Simulation summary

At the transition-state theory on optB88-vdW//r2SCAN+rVV10 level, the reaction O-H* + MoO2Cl2 → O-MoO2Cl* + HCl at a full inhibitor layer of (dimethylamino)dimethyl(octyl)silane (bound by SiMe2(nOct)(NMe2) + H* → SiC10H23* + C2H7N; 2.8 per nm²) on amorphous SiO$_2$ with 4.1×10¹⁴ OH/cm² (1.45 nm² cell, gas at 10 Pa) (remark: not checked against measurements; an unconfirmed saddle; one patch of a glass that a learned potential made; the separated products may be too high; the slab has a lower form; with estimated vibrations) shows a log10 of the net rate per site in s⁻¹, ignoring competing reactions (250 °C) of -16.1, a log10 of the net rate per site in s⁻¹, ignoring competing reactions (400 °C) of -12.5 and a log10 of the net rate per site in s⁻¹, ignoring competing reactions (550 °C) of -10.3.